Task: estimate the DFT-PBE result for the (10-10) face of Ni<sub>2</sub>Pd (P-3m1) (slab thickness = 11.4 Å).
Answer: mean nearest-neighbor separation 2.464 Å, film thickness measured between the outermost atomic centers 9.686 Å and minimum distance between any two atoms 2.398 Å

Task: estimate the rev-vdW-DF2 result for an iron dopant on a molybdenum site (Fe<sub>Mo</sub>) (next to 6 Se) in MoSeTe (P-6m2) (substituted fraction x = 1/8).
Answer: substitution energy 2.18 eV

Q: What does DFT (LDA) give for an isolated sheet of ZrHfSe<sub>3</sub>Te (Pm) (2 monolayers) (remark: doubtful)?
A: The density of electronic states g(E) within roughly 0.2 eV on either side of the Fermi level is 0.135 states/eV per atom.

Task: estimate the SevenNet-l3i5 (machine-learned potential) result for the (100) surface of TaNbN2 (Imm2) (8.9 Å film).
Answer: surface energy per unit area 2.62 J/m2

Q: What does PBE+D3(BJ) give for the (11-20) face of CdLi<sub>4</sub>P<sub>2</sub> (R-3m) (slab thickness = 4.4 Å)?
A: The electron affinity (EA) is 2.43 eV.

Task: estimate the DFT-PBEsol result for the (100) face of GaNi<sub>2</sub>HfAs (I4mm) (slab thickness = 3.8 Å).
Answer: density of electronic states g(E) within roughly 0.2 eV on either side of the Fermi level 0.578 states/eV per atom

Q: What does HSEsol give for the (001) face of FeSi-type ruthenium monosilicide (slab thickness = 11.7 Å) (remark: doubtful: the k-mesh, or the interpolation on it, may be too coarse)?
A: The work function Φ is 4.93 eV.

Q: What does DFT-PBE give for NiPt<sub>2</sub>Co (Pmmm)?
A: The density of electronic states g(E) within roughly 0.4 eV on either side of the Fermi level is 1.226 states/eV per atom, the spin polarization around the Fermi energy is -46.45 % and the largest on-site spin moment is 1.911 Bohr magnetons.

Task: estimate the DFT-PBE result for GaIn<sub>5</sub>AsN<sub>5</sub> (Cm).
Answer: density 6.365 g/cc, mean nearest-neighbor separation 2.145 Å, unit cell dimension a 6.292 Å, unit-cell parameter b 10.89 Å, c 6.357 Å and lattice angle β of the conventional cell 109.1 °

Task: estimate the rev-vdW-DF2 result for an isolated sheet of PbGeCTe (R3m) (1L).
Answer: energy of cleavage 0.52 J/m2

Task: estimate the DFT-PBEsol result for Fe substituting for Ru in marcasite-type RuSb2 (Pnnm) (1 in 8).
Answer: unit cell dimension a 5.936 Å, unit-cell parameter b 6.636 Å, c 3.169 Å, avg. dopant–NN distance (6 neighbors) 2.578 Å and volumetric strain based on volume per atom -0.922 %

Q: What does DFT-PBEsol give for the (100) face of Zr<sub>2</sub>SrBaO<sub>6</sub> (I-42m) (slab thickness = 11.6 Å)?
A: The electron affinity (EA) is 2.36 eV.

Task: estimate the DFT-r2SCAN result for the (110) surface of LiInO2 (I41/amd) (9.2 Å film).
Answer: mean nearest-neighbor separation 1.998 Å, film thickness measured between the outermost atomic centers 7.612 Å and minimum distance between any two atoms 1.888 Å

Q: What does PET-OMat-S (machine-learned potential) give for the (111) face of antifluorite diberyllium boride (slab thickness = 10.6 Å)?
A: The surface energy per unit area is 1.48 J/m2.

Task: estimate the DFT-PBEsol result for a nitrogen dopant on an oxygen site (N<sub>O</sub>) in ilmenite-type lithium metaarsenate (substituted fraction x = 1/24) (remark: doubtful).
Answer: calculated largest eigenvalue gap in the neighborhood of the Fermi level 2.150 eV

Task: estimate the r2SCAN+rVV10 result for the (010) surface of TaWMo2Si8 (Cmm2) (11.8 Å film) (remark: doubtful: it includes the strain energy of another functional's geometry).
Answer: surface energy per unit area 2.63 J/m2